According to r2SCAN+rVV10, an N atom (bonded to 4 W of the surface) of reacted NO (split into N (on W) and O (on W)) on clean W(110) (θ = 0.88 nm⁻²) (remark: other products may be lower) has a shortest N–W bond length to the surface of 1.95 Å, a length of the longest bond from nitrogen to surface tungsten of 2.63 Å and a vertical position with respect to the top non-H surface atom prior to adsorption of 1.1 Å.